TiTa2Si6 (C222)
functional: r2SCAN+rVV10
D_calc: 7.52 g/cc
formation energy ΔE_cp relative to the most competing phases: -9 meV/atom
E_coh: 6.14 eV atom⁻¹
total density of states (TDOS) at E_F: 0.20 per eV per atom

Cu16SiB15PSe31 (P1)
functional: r2SCANh
mean atomic volume: 17.0 Å^3/atom

orthorhombic Hg8 P2 Se7 (P2221, orthorhombic)
functional: DFT-r2SCAN
D_calc: 7.69 g/cc
E_coh: 1.84 eV atom⁻¹

rhombohedral Br2 Sr2 Te1 (R-3m, rhombohedral)
functional: r2SCAN+rVV10
magnetic moment per atom: 0.00 μB per atom

orthorhombic As4 Ba4 O3 Zn5 (C2221, orthorhombic), (021) facet
functional: DFT-r2SCAN
remark: on (021), C next to Ba and Zn, H to O
final-state energy for CH4 dissociation onto adjacent sites (r2SCAN): -0.04 eV

tetragonal B1 Be2 N4 P1 (I-4, tetragonal), (112) facet
functional: DFT-PBEsol
specific surface energy: 2.92 J m⁻²

Sc2O2Te (I4/mmm)
functional: DFT-r2SCAN
theoretical bandgap: 0.36 eV

Rb2CdO2 (I4/mmm)
functional: DFT-r2SCAN
mean atomic volume: 24.3 Å^3/atom

orthorhombic Ga2 Ge1 Pt3 Si3 (Imm2, orthorhombic)
functional: DFT-r2SCAN
D_calc: 9.74 g/cc
formation energy ΔE_cp relative to the most competing phases: 48 meV/atom
E_coh: 5.00 eV atom⁻¹
total density of states (TDOS) at E_F: 0.22 per eV per atom

Sn3Ge(PO4)4 (P21)
functional: DFT-r2SCAN
B_0: 54 GPa

calcite-type CrBO3
functional: DFT-HSE06
theoretical bandgap: 4.52 eV

Ba3PtZrSe4S2 (Cc), K on Ba's site
functional: the study of a defect (r2SCAN, along one configuration coordinate)
width of the acceptor-related luminescence band at room temperature: 0.33 eV
total Huang-Rhys (HR) factor of the defect centre: 16.7

cubic Ga1 Tc2 V1 (Fm-3m, cubic), (111) facet
functional: r2SCAN+rVV10
specific surface energy: 3.00 J m⁻²

cubic In2 N1 Y6 (Fm-3m, cubic)
functional: r2SCAN+rVV10
mean atomic volume: 25.2 Å^3/atom

orthorhombic Ir4 K12 O17 (Pmm2, orthorhombic)
functional: DFT-r2SCAN
remark: the magnetic order is undecided
magnetic moment per atom: 0.12 μB per atom

tetragonal Al1 Ga1 Te4 Tl2 (I-42m, tetragonal)
functional: r2SCAN+rVV10
magnetic moment per atom: 0.00 μB per atom

Ba2MgO3 (Immm)
functional: r2SCAN+rVV10
D_calc: 5.51 g/cc
formation energy ΔE_cp relative to the most competing phases: 190 meV/atom
E_coh: 5.17 eV atom⁻¹

orthorhombic In2 Se4 Si1 (I222, orthorhombic)
functional: the study of doping limits (r2SCAN+rVV10, against HSE06's band edges)
p-type Fermi level limit above E_v: 0.49 eV
E_CBM − E_pin for n-type doping: 1.03 eV
lower of the two doping limits, each measured into the gap from its band edge: 0.49 eV

orthorhombic Cd1 Cs1 Hf1 P1 Se2 (Cmcm, orthorhombic)
functional: DFT-r2SCAN
optical dielectric constant calculated with r2SCAN: 8.23

tetragonal Ga2 Ni1 (I4/mmm, tetragonal)
functional: DFT-r2SCAN
mean atomic volume: 14.5 Å^3/atom

magnesite (MgCO3) (R-3c, rhombohedral)
functional: DFT-HSE06
formation energy: -2.12 eV atom⁻¹
experimental value: formation enthalpy = -1095.8 kJ/mol (298 K)

tetragonal Ba6 In2 O9 (I4/m, tetragonal)
functional: DFT-r2SCAN
formation energy: -2.52 eV atom⁻¹

rhombohedral Ba7 Hf1 In4 O24 Ta4 (R3m, rhombohedral)
functional: DFT-r2SCAN
B_0: 164 GPa

NiPdPb3 (Pnma)
functional: DFT-PBEsol
theoretical bandgap: 0.00 eV

orthorhombic H2 O2 Zn2 (Pmn21, orthorhombic)
functional: r2SCANh
formation energy: -1.05 eV atom⁻¹

triclinic Ga4 Li2 Mg1 Te8 (P1, triclinic)
functional: DFT-r2SCAN
magnetic moment per atom: 0.00 μB per atom

orthorhombic Cu6 K1 Ni30 Ta6 Te6 (Cmmm, orthorhombic)
functional: r2SCAN+rVV10
D_calc: 9.05 g/cc
formation energy ΔE_cp relative to the most competing phases: 8 meV/atom
E_coh: 5.11 eV atom⁻¹
total density of states (TDOS) at E_F: 0.26 per eV per atom

NiPtAl2 (Fm-3m)
functional: DFT-r2SCAN
theoretical bandgap: 0.00 eV

triclinic Bi4 O19 Ru6 (P1, triclinic)
functional: DFT-r2SCAN
modulus of rigidity (G): 48 GPa
Young's modulus E: 121 GPa

triclinic Cd1 Cl1 H1 Hg1 S3 Zn1 (P-1, triclinic)
functional: HSE06+D3
mean atomic volume: 21.7 Å^3/atom

trigonal Ni8 O9 (P-31m, trigonal)
functional: r2SCAN+U
theoretical bandgap: 0.00 eV

cubic Mg3 O4 Zn1 (Pm-3m, cubic)
functional: HSE06 with spin-orbit coupling where it matters, over all directions
conduction-band effective mass: 0.31 m_0